boron nitride (BN), nanosheet by LDA -> electron affinity χ 1.6 eV
(110)-oriented CdPb$_4$Te$_5$ surface (space group I4/m), 7.1 Å film by r2SCAN -> electron affinity χ 3.3 eV
(001)-oriented rock-salt thallium bromide surface, 16.9 Å film by PBE+rVV10L -> electron affinity χ 3.0 eV
(0001)-oriented corundum-type gallium oxide surface, 4.5 Å film by rev-vdW-DF2 -> electron affinity χ 4.1 eV; vs lab value: Ga2O3 (C2/m): electron affinity 4 eV
SnSi3 (space group R3m), (11-20) surface, 12.2 Å film, hydrogen-capped by HSE06 -> electron affinity χ 3.4 eV
(100)-oriented ordered ZnS$_{0.4}$Se$_{0.6}$ surface (space group I$\bar{4}$m2), 8.0 Å film by PBE -> electron affinity χ 3.8 eV
Zr$_2$HfSe$_6$ (space group C2/m), nanosheet, 1 layer by LDA -> electron affinity χ 5.4 eV
(001)-oriented rock-salt lead selenide surface, 12.2 Å film by PBEsol -> electron affinity χ 3.6 eV; vs lab value: PbSe (Fm-3m): electron affinity 4.2 eV
(100)-oriented Au$_4$O$_3$S$_3$ surface (space group C2), 8.6 Å film by PBEsol -> electron affinity χ 5.6 eV
(100)-oriented Si$_5$C$_3$Ge$_2$ surface (space group C2), 11.4 Å film by PBEsol -> electron affinity χ 4.3 eV
(010)-oriented AlBN$_2$ surface (space group Pmc2$_1$), 10.1 Å film by HSE06 -> electron affinity χ 2.7 eV
GeSb$_2$S$_2$Te$_2$ (space group R3m), nanosheet, 2 layers by r2SCAN -> electron affinity χ 4.9 eV